Computed values

formula  symmetry  system  theory  remark  result
monoclinic Sc6As5Se  C2/m  -  SOGGA  -  volume 19.7 Å³/atom
monoclinic TiMo3S7Se  Pm  neutral antisite S on the Mo sublattice (SMo) (next to 5 S and 1 Se), simulation box of 24 atoms  mBEEF  -  density of states within about 0.4 eV of the Fermi energy 0.375 states/eV per atom
cubic V6RhCu  Pm-3  -  HSE06  -  density of states within about 0.4 eV of the Fermi energy 0.693 states/eV per atom
orthorhombic copper zinc silicon sulfide  -  Ca on the Cu site (CaCu), substituted fraction x = 1/8  r2SCAN  -  cell parameter a 7.525 angstrom; unit-cell parameter b 6.503 angstrom; unit-cell edge length c 6.114 angstrom; mean dopant-site bond length (CN = 4) 2.648 angstrom; ΔV/V (per-atom volumes) 4.381 %
monoclinic TaW3S2Se6  Pm  neutral antisite W on the Se sublattice (WSe) (site 5 of 6), simulation box of 24 atoms  r2SCAN  -  density of states within about 0.4 eV of the Fermi energy 0.400 states/eV per atom
RhNi  I41/amd  neutral H interstitial, 36-atom cell, Rh-rich  PBEsol  -  formation energy 0.02 eV
ScHfAu4  -  (010)-oriented slab, thickness ≈ 9 Å, indexed as {100} in the underlying tetragonal cell  GAM  -  density of states within about 0.2 eV of the Fermi energy 0.646 states/eV per atom
Nb2IrAl3  -  (10-10)-oriented slab, slab thickness of about 9 Å, indexed in the ordered cell, Al atoms nearest the surface replaced with Cu  HSE06  -  theoretical energy band gap 0.00 eV
monoclinic YTa7Se4  C2/m  pair in the close arrangement  r2SCAN+D3(BJ)  -  density of states within about 0.4 eV of the Fermi energy 0.534 states/eV per atom; defect pairing energy (negative when pairing is favourable) -0.265 eV
monoclinic RbKN4(010)  C2/m  4.4 Å thick  LDA  -  E_vac − E_F 1.74 eV
tetragonal Ba2MgAl3Ge4  P-4m2  neutral Ge monovacancy (VGe) (site 3 of 3), 30-atom host supercell, chemical potentials taken from the elemental phases  BLYP  doubtful: it includes the strain energy of another functional's geometry  formation energy 1.67 eV
trigonal NbCoP  P31m  neutral Co monovacancy (VCo), 27-atom host supercell, chemical potentials taken from the elemental phases  MS-PBEl  doubtful: it includes the strain energy of another functional's geometry  formation energy 1.36 eV